Simulation summary

Compound	Symmetry	Case	Method	Result
Al2B3N2P3	Cm	-	DFT-LDA	density of states within about 0.2 eV of the Fermi level 0.124 states/eV per atom
CuF2	-	sheet	HSE06 hybrid DFT	electron affinity 4.97 eV